With r2SCAN, we obtain for Be incorporated on the Fe sublattice in R-phase bismuth iron oxide (substituted fraction x = 1/8) a total spin moment per cell of 4 μ_B and a maximum local spin moment of 3.865 μ_B.
With r2SCAN+rVV10, we obtain for Hf3Mn2Ir [P4/mmm] an electronic DOS in a window of about ±0.4 eV centered on the Fermi energy of 0.632 states/eV per atom, a near-E_F spin polarization of -57.49 % and a maximum local spin moment of 0.607 μ_B.
With r2SCAN, we obtain for the neutral Si vacancy (site 1 of 2) in Nb3WSi2C6 [P3m1] (periodic cell with 36 atoms) a mean outward relaxation of the nearest neighbours around the defect of 0.435 angstrom and a largest atomic shift in the host crystal of 0.500 angstrom.
Calculations on the (100) surface of TaIrO4 [C2/m] (17.8 Å film) with r2SCAN yield a VBM depth below vacuum of 6.51 eV.
With MACE-MPA-0 (machine-learned potential), we obtain for a neutral Sb-on-Ga antisite (4-fold site) in Sr2Pt4Ga3Sb [P-4m2] (30-atom cell, from the pure elements) an E_f of 0.43 eV.
Calculations on Mg2PtSn [P6_3/mmc] with PBEsol (remark: without LO-TO splitting) yield a highest phonon wavenumber at q = 0 (without LO–TO splitting) of 303 cm⁻¹.
With r2SCAN+rVV10, we obtain for neutral H in an interstitial position in HfCoAs [Pnma] (periodic cell with 24 atoms) an electronic DOS in a window of about ±0.4 eV centered on the Fermi energy of 0.448 states/eV per atom.
Calculations on AuBiSbF12 [P1] with SevenNet-0 (machine-learned potential) (remark: doubtful: it includes the strain energy of another functional's geometry) yield a ΔE_f of -1.74 eV per atom.
With PET-OMat-S (machine-learned potential), we obtain for Mn4RhCo3 [I4/mmm] a G_VRH of 83.67 GPa, an isotropic Young's modulus in the Voigt–Reuss–Hill (VRH) scheme of 219.2 GPa, an elastic constant C11 of 318.1 GPa, an elastic constant C12 of 102.4 GPa, an elastic constant C13 of 154.0 GPa and an elastic constant C33 of 273.9 GPa.
With r2SCAN, we obtain for Ir2Si [Fm-3m] a volume per atom of 14.7 A^3/atom.
Calculations on the (110) face of MgLaSi2 [I4_1/amd] (thickness t = 6.0 Å) with PBEsol yield a surface energy of 1.13 J/m².
With optPBE-vdW, we obtain for Se incorporated on the Te sublattice in Ag3GaTe4 [I-42m] (substituted fraction x = 1/16) an electronic DOS in a window of about ±0.4 eV centered on the Fermi energy of 0.587 states/eV per atom.